Simulation summary

Task: estimate the B3LYP-D4/C-PCM result for the second intermediate in the aqueous cleavage of the Si-O bond of Si(CH3)(OH)2-OSiH3 (a cluster model of a low-k organosilicate) by HF (3 further explicit waters, etchant at 1 mol/L, associative path; at this point: adduct).
Answer: r(Si–O_leaving) 2.002 Å, silicon–fluorine distance in the new bond 1.704 Å and angle between the newly bound group and the leaving group at the reaction center 174 deg

Task: estimate the B3LYP-D4/C-PCM result for the third intermediate in the aqueous cleavage of the Si-O bond of Si(OSiH3)2Cl-OSiH3 (a cluster model of SiO2) by water (helped by H3PO4) (3 further explicit waters, etchant at 1 mol/L, associative path; at this point: adduct).
Answer: r(Si–O_leaving) 1.861 Å

Task: estimate the ωB97X-D3(BJ) result for the gas-phase reaction Si(OCH3)3(CH2CH2CH3) + SiH(NH2)3 → SiH(OCH3)2(CH2CH2CH3) + Si(NH2)3(OCH3) (second reactant: a molecular model of a hydride on nitride; surface modeled: silicon nitride).
Answer: Si–O bond distance (reacting bond, first reactant) 1.64 Å, Mayer bond index for the Si-O bond that reacts in the first reactant 1.21, q_Hirshfeld(Si) in the first reactant 0.51 e, R_Si–H (reacting bond in reactant 2) 1.49 Å, Si–H Mayer bond order in the second reactant (reacting bond) 0.95 and Hirshfeld charge on Si in the second reactant 0.42 e

Q: What does B3LYP-D4/C-PCM give for the second transition state in the aqueous cleavage of the Si-O bond of Si(OH)3-OSi(OH)3 (a cluster model of SiO2) by F⁻ (no further explicit waters, etchant at 1 mol/L, associative path; at this point: Si-O breaks)?
A: The r(Si–O_leaving) is 2.435 Å and the unsigned wavenumber of the imaginary mode is 112 cm-1.

Task: estimate the B3LYP-D4/C-PCM result for the first transition state in the aqueous cleavage of the Si-O bond of Si(OH)2F-OSi(OH)3 (a cluster model of SiO2) by water (helped by HF) (3 further explicit waters, etchant at 1 mol/L, associative path; at this point: Si-O forms).
Answer: r(Si–O_leaving) 1.622 Å, unsigned wavenumber of the imaginary mode 152 cm-1, silicon–oxygen separation along the forming bond 2.245 Å and angle between the incoming and leaving groups at the reaction center 82 deg

Task: estimate the B3LYP-D4/C-PCM result for the second transition state in the aqueous cleavage of the Si-O bond of Si(CH3)3-OSi(OH)3 (a cluster model of a silylated oxide or low-k film) by NH2O⁻ (3 further explicit waters, etchant at 1 mol/L, associative path; at this point: Si-O breaks).
Answer: r(Si–O_leaving) 2.276 Å and unsigned wavenumber of the imaginary mode 70 cm-1

Task: estimate the B3LYP-D4/C-PCM result for the fourth transition state in the aqueous cleavage of the Si-O bond of SiF3-OB(OH)2 (a cluster model of borosilicate glass) by HF (3 further explicit waters, etchant at 1 mol/L, associative path; at this point: Si-O breaks).
Answer: r(Si–O_leaving) 3.054 Å and unsigned wavenumber of the imaginary mode 49 cm-1

Q: What does B3LYP-D4/C-PCM give for the second transition state in the aqueous cleavage of the Si-O bond of Si(OPO(OH)2)(OSiH3)2-OSiH3 (a cluster model of SiO2) by HF with H3O⁺ (3 further explicit waters, etchant at 1 mol/L, its parts already together, associative path; at this point: H transfer)?
A: The r(Si–O_leaving) is 1.836 Å and the unsigned wavenumber of the imaginary mode is 520 cm-1.

Task: estimate the B3LYP-D4/C-PCM result for the first intermediate in the aqueous cleavage of the Si-O bond of Si(OSiH3)2F-OSiH3 (a cluster model of SiO2) by water (helped by ethylenediamine) (3 further explicit waters, etchant at 1 mol/L, associative path; at this point: adduct).
Answer: r(Si–O_leaving) 1.777 Å

Task: estimate the B3LYP-D4/C-PCM result for Si(CH3)2(OH)-OSi(OH)3 dissolved in water (before any attack on the bond shown by the dash).
Answer: r(Si–O_leaving) 1.662 Å

Q: What does B3LYP-D4/C-PCM give for the second intermediate in the aqueous cleavage of the Si-O bond of Si(OH)3-OAl(OH)2(H2O) (a cluster model of a silicate of Al) by water (3 further explicit waters, in pure water, associative path; at this point: adduct)?
A: The r(Si–O_leaving) is 1.973 Å.

Q: What does ωB97X-D3(BJ) give for the product complex of the gas-phase silylation Al(CH3CH(CH3)O)(CH3)2 + Si2H6 → Al(SiH3)(CH3)2 + SiH3OCH(CH3)2 (singlet)?
A: The silicon–oxygen distance for the bond that the reaction forms is 1.69 Å and the MBO of the Si–O bond that forms in the reaction is 0.89.

Q: What does ωB97X-D3(BJ) give for gaseous Si(O)Me2⁺ (doublet, cation of: dimethyloxosilicon)?
A: The silicon–oxygen distance is 1.617 Å, the Si–C interatomic distance (central atom to ligand) is 1.822 Å, the C–Si–C angle is 130 deg and the C–Si–O interatomic angle is 115 deg.

Task: estimate the B3LYP-D4/C-PCM result for the second transition state for hydrolysis of the Si–O bond in the SiO2 cluster model SiF3-OSiH3 in water (3 further explicit waters, in pure water, associative path; at this point: H transfer).
Answer: r(Si–O_leaving) 1.652 Å and unsigned wavenumber of the imaginary mode 432 cm-1

Task: estimate the B3LYP-D4/C-PCM result for the intermediate in the aqueous cleavage of the Si-O bond of Si(C2H5)(OH)2-OSiH3 (a cluster model of a low-k film or a silane's monolayer) by F⁻ (3 further explicit waters, etchant at 1 mol/L, associative path; at this point: adduct).
Answer: r(Si–O_leaving) 1.734 Å, silicon–fluorine distance in the new bond 1.852 Å and angle between the newly bound group and the leaving group at the reaction center 171 deg

Q: What does B3LYP-D4/C-PCM give for the third transition state in the aqueous cleavage of the Si-O bond of Si-OH at a corner of the cage Si4O6, whose other corners bear H (a cluster model of SiO2) by H3PO4 (3 further explicit waters, etchant at 1 mol/L, associative path; at this point: Si-O breaks)?
A: The r(Si–O_leaving) is 2.433 Å and the unsigned wavenumber of the imaginary mode is 104 cm-1.

Task: estimate the B3LYP-D4/C-PCM result for the first TS on the Si–O cleavage pathway for attack of HF together with H3O⁺ on the SiO2 model cluster SiF3-OSi(OH)F2 in water (3 further explicit waters, etchant at 1 mol/L, its parts already together, associative path; at this point: Si-F forms).
Answer: r(Si–O_leaving) 1.597 Å, unsigned wavenumber of the imaginary mode 104 cm-1, silicon–fluorine separation along the forming bond 2.319 Å and angle between the incoming and leaving groups at the reaction center 81 deg

Q: What does B3LYP-D4/C-PCM give for the intermediate in the aqueous cleavage of the Si-O bond of SiF2-O in the ring SiF2O(SiH2O)4 (a cluster model of SiO2) by HF (3 further explicit waters, etchant at 1 mol/L, associative path; at this point: adduct)?
A: The r(Si–O_leaving) is 1.658 Å.

Task: estimate the B3LYP-D4/C-PCM result for transition state 3 of the Si(OH)F2-OSi(OH)3 + HF2⁻ reaction in water (Si–O scission pathway, cluster model of SiO2) (3 further explicit waters, etchant at 1 mol/L, associative path; at this point: H transfer).
Answer: r(Si–O_leaving) 1.887 Å and unsigned wavenumber of the imaginary mode 555 cm-1

Task: estimate the B3LYP-D4/C-PCM result for the second transition state in the aqueous cleavage of the Si-O bond of Si(OH)2F-OSiH3 (a cluster model of SiO2) by water (helped by F⁻) (3 further explicit waters, etchant at 1 mol/L, associative path; at this point: H transfer) (remark: the vibrations don't confirm a saddle).
Answer: r(Si–O_leaving) 1.683 Å and unsigned wavenumber of the imaginary mode 19 cm-1

Q: What does B3LYP-D4/C-PCM give for the second transition state in the aqueous cleavage of the Si-O bond of Si(OH)3-OGa(OH)2(H2O) (a cluster model of a silicate of Ga) by water (3 further explicit waters, in pure water, associative path; at this point: H transfer)?
A: The r(Si–O_leaving) is 1.847 Å and the unsigned wavenumber of the imaginary mode is 328 cm-1.

Task: estimate the B3LYP-D4/C-PCM result for the first TS on the Si–O cleavage pathway for attack of H3PO4 together with H3O⁺ on the SiO2 model cluster Si(OSiH3)(OH)2-OSiH3 in water (3 further explicit waters, etchant at 1 mol/L, its parts already together, associative path; at this point: Si-O forms).
Answer: r(Si–O_leaving) 1.654 Å, unsigned wavenumber of the imaginary mode 106 cm-1, silicon–oxygen separation along the forming bond 2.267 Å and angle between the incoming and leaving groups at the reaction center 83 deg

Task: estimate the B3LYP-D4/C-PCM result for the second transition state in the aqueous cleavage of the Si-O bond of SiF2-O in the ring SiF2O(SiH2O) (a cluster model of strained SiO2) by F⁻ (3 further explicit waters, etchant at 1 mol/L, associative path; at this point: Si-O breaks).
Answer: r(Si–O_leaving) 2.357 Å and unsigned wavenumber of the imaginary mode 195 cm-1

Q: What does B3LYP-D4/C-PCM give for the third intermediate in the aqueous cleavage of the Si-O bond of Si(OH)2(O⁻)-OSiH3 (a cluster model of SiO2 in an alkali) by water (helped by H3PO4) (3 further explicit waters, etchant at 1 mol/L, associative path; at this point: adduct)?
A: The r(Si–O_leaving) is 1.958 Å.

Task: estimate the B3LYP-D4/C-PCM result for the intermediate in the aqueous cleavage of the Si-O bond of Si(OH)3-OSn(OH)3 (a cluster model of a silicate of Sn) by HF (3 further explicit waters, etchant at 1 mol/L, associative path; at this point: adduct).
Answer: r(Si–O_leaving) 1.814 Å, silicon–fluorine distance in the new bond 1.711 Å and angle between the newly bound group and the leaving group at the reaction center 179 deg

Task: estimate the B3LYP-D4/C-PCM result for the third transition state in the aqueous cleavage of the Si-O bond of Si(OH)F2-OSi(OH)3 (a cluster model of SiO2) by F⁻ (3 further explicit waters, etchant at 1 mol/L, associative path; at this point: Si-O breaks and 3 H transfers).
Answer: r(Si–O_leaving) 1.824 Å and unsigned wavenumber of the imaginary mode 484 cm-1

Task: estimate the B3LYP-D4/C-PCM result for the first transition state in the aqueous cleavage of the Si-O bond of Si(OSiH3)2(CH3)-OSiH3 (a cluster model of a low-k organosilicate) by HF with acetic acid (3 further explicit waters, etchant at 1 mol/L, its parts already together, associative path; at this point: Si-F forms and 2 H transfers).
Answer: r(Si–O_leaving) 1.701 Å, unsigned wavenumber of the imaginary mode 126 cm-1, silicon–fluorine separation along the forming bond 2.259 Å and angle between the incoming and leaving groups at the reaction center 175 deg

Task: estimate the B3LYP-D4/C-PCM result for the intermediate in the aqueous cleavage of the Si-O bond of Si(OH)3-OSi(OH)3 (a cluster model of SiO2) by OH⁻ with N(CH3)4⁺ (3 further explicit waters, etchant at 1 mol/L, its parts already together, associative path; at this point: adduct).
Answer: r(Si–O_leaving) 1.662 Å

Q: What does B3LYP-D4/C-PCM give for the third transition state in the aqueous cleavage of the Si-O bond of Si(OH)2-O in the ring Si(OH)2O(SiH2O)3 (a cluster model of SiO2) by H3PO4 (3 further explicit waters, etchant at 1 mol/L, associative path; at this point: Si-O breaks)?
A: The r(Si–O_leaving) is 2.217 Å and the unsigned wavenumber of the imaginary mode is 86 cm-1.

Task: estimate the B3LYP-D4/C-PCM result for TS1 for Si-O hydrolysis of SiF3-OSi(OSiH3)3 (SiO2 cluster model) in water (3 further explicit waters, in pure water, associative path; at this point: Si-O forms).
Answer: r(Si–O_leaving) 1.600 Å, unsigned wavenumber of the imaginary mode 106 cm-1, silicon–oxygen separation along the forming bond 2.303 Å and angle between the incoming and leaving groups at the reaction center 83 deg

Q: What does B3LYP-D4/C-PCM give for the fourth transition state in the aqueous cleavage of the Si-O bond of Si(OH)F2-OSiH3 (a cluster model of SiO2) by two HF (3 further explicit waters, etchant at 1 mol/L, its parts already together, associative path; at this point: Si-F forms and H transfer)?
A: The r(Si–O_leaving) is 1.663 Å, the unsigned wavenumber of the imaginary mode is 100 cm-1, the silicon–fluorine separation along the forming bond is 2.264 Å and the angle between the incoming and leaving groups at the reaction center is 179 deg.

Q: What does B3LYP-D4/C-PCM give for the fourth transition state in the aqueous cleavage of the Si-O bond of Si(OH)F2-OSi(OH)3 (a cluster model of SiO2) by water (helped by H3PO4) (3 further explicit waters, etchant at 1 mol/L, associative path; at this point: Si-O breaks)?
A: The r(Si–O_leaving) is 2.264 Å and the unsigned wavenumber of the imaginary mode is 114 cm-1.